First-principles data

Crystal, Space group, Case, Method, Remark, N↑ − N↓ in the atom's Voronoi cell [electrons]
diamond cubic silicon, Fd-3m, "Ge at a substitutional site neighboring the C interstitial, charge +1, spin 1/2, about Cs symmetry, nucleus: Si with 4 Si at 2.34 to 2.36 Å, 3.28 Å from the atom with the most spin, mean of 2 alike", DD-PBE0 on HSE06 geometries, sensitive to the k-mesh, 0.036